DFT results

Calculations on the (11-21) surface plane of VSi2 (vanadium disilicide) [P6_222] (outer planes as cut: VSi2/Si/VSi/VSi2 at depths of 0.0/1.4/1.5/1.8 Å) with r2SCAN+rVV10//rev-vdW-DF2 (remark: not checked against measurements) yield an E_vac − EF of 4.51 eV. In the lab, VSi2 (P6222) shows a work function of 3.2 eV (298 K).

With r2SCAN+rVV10//rev-vdW-DF2, we obtain for atomic O on Cp-precovered Mo(110) (2.3 Cp/nm²) (surface cell area 1.75 nm²) (remark: the same calculation in rev-vdW-DF2 missed its lab check on clean surfaces; the clean surface's cell may differ in width) a change in adsorbate binding energy from the clean surface (positive = weakened, negative = strengthened) of -0.08 eV.

Calculations on gaseous Ti(SiMe3)Cl3⁻ (doublet, anion of: trichloro(trimethylsilyl)titanium) with ωB97X-D3(BJ) yield a maximum bond angle θ(Cl-Ti-Si) of 104 degrees.

Calculations on a P substitutional on Zr (PZr) in ordered Hf0.5Zr0.5O2 [Cmmm] with DD-RSH-CAM (remark: this method missed its lab check) yield an ε(+/−) − Ev of 4.45 eV and an Ec − ε(+/−) of 2.00 eV.

With r2SCAN+rVV10, we obtain for an unsupported (101) nanosheet comprising 8 cationic layers of orthorhombic Pca21-HfO2 (polar along c, each face carrying 3 NH in place of 3 O per 36 Å²) (remark: not checked against measurements; it may have no barrier to the lower form; only metastable) an average nearest-neighbour bond length in cation plane 7 starting from the polarisation's positive face of 2.135 Å and an average nearest-neighbour bond length in cation plane 8 starting from the polarisation's positive face of 2.085 Å.

With r2SCAN+rVV10//rev-vdW-DF2, we obtain for C2H2 adsorbed on Ru(0001) (remark: the same calculation in rev-vdW-DF2 missed its lab check on binding energies) a ΔG_ads (harmonic approximation, 200 °C, 10 Pa) of -2.28 eV, a ΔG_ads (harmonic approximation, 300 °C, 10 Pa) of -2.02 eV and a ΔG_ads (harmonic approximation, 400 °C, 10 Pa) of -1.77 eV.

With ωB97M-V/SMD//B3LYP-D4, we obtain for the aqueous cleavage of the Si-O bond of SiF3-OSO2OH (a cluster model of SiO2 in sulfuric acid) by F⁻ (associative pathway, 3 additional explicit waters, etchant concentration 1 mol/L) (remark: this method missed its lab check) a largest free energy barrier at 25 °C measured from the reactants or any preceding minimum of 20.9 kJ/mol and a base-10 logarithm of the per-bond Eyring rate in s⁻¹ at 25 °C and an etchant concentration of 1 mol L⁻¹ of 9.1.

Calculations on SiFI⁻ formation by electron attachment to gas-phase SiFClI with loss of a neutral chlorine atom with r2SCAN-D4//ωB97X-D3(BJ) (remark: not checked against measurements) yield a thermodynamic threshold (T = 0 K) of 1.82 eV.

With ωB97M-V/SMD//B3LYP-D4, we obtain for the aqueous cleavage of the Al-O bond of Al(OH)2(H2O)-OAl(OH)2(H2O) (a cluster model of Al2O3) by H2PO4⁻ (3 further explicit waters, etchant at 1 mol/L, a path on which the metal first binds the new group) (remark: this method missed its lab check; the metal has fewer neighbors than in many solids, so may react far more easily than its film; the metal may hold too few waters; ωB97M-V's barriers on metals are below measured ones; forms with a further bridge, which can be much lower, were left out) a largest free energy barrier at 25 °C measured from the reactants or any preceding minimum of 39.2 kJ/mol and a base-10 logarithm of the per-bond Eyring rate in s⁻¹ at 25 °C and an etchant concentration of 1 mol L⁻¹ of 5.9.

Calculations on an S atom (in C4H9S; bonded to C, and to 3 W of the surface) of reacted BuSH (split into C4H9S (on W) and H (on W)) on pristine W(110) (0.88 nm⁻² coverage) with RPBE ΔSCF on r2SCAN+rVV10 geometries (remark: its lab check passed, but had no case like this; other products may be lower) yield a S 2p3/2 core-level binding energy (CLBE, Fermi-level reference, aligned to one measured peak) of 162.99 eV.

Calculations on the first intermediate in the aqueous cleavage of the Si-O bond of Si(OSiH3)2(OCH3)-OSiH3 (a cluster model of SiO2) by acid hydrolysis with H3O⁺ (3 further explicit waters, etchant at 1 mol/L, associative path; at this point: adduct) with B3LYP-D4/C-PCM yield a Si–O(leaving group) distance of 1.632 Å.

Calculations on the reaction PO* → O* + P* on Si-terminated IrSi(011) (axes b < a < c) with r2SCAN+rVV10//rev-vdW-DF2 (remark: the same calculation in rev-vdW-DF2 missed its lab check) yield an activation energy from the adsorbed reactant of 1.48 eV.